Computed values

| crystal | space group | system | method | result |
|---|---|---|---|---|
| Ru2CoNiAl4 | Cmmm | -1% biaxial strain in the (001) plane | DFT-LDA | mean density of states in a window of roughly ±0.2 eV centred on EF 0.478 states/eV per atom |
| Zr3HfCN3 | No. 160 | under biaxial strain of +2.4% in the (0001) plane, other dimensions fixed | DFT (PBE) | mean density of states in a window of roughly ±0.2 eV centred on EF 0.326 states/eV per atom; energy relative to the unstrained structure 24.05 meV per atom; direction-averaged in-plane stress σip (positive for tension) 12.59 GPa |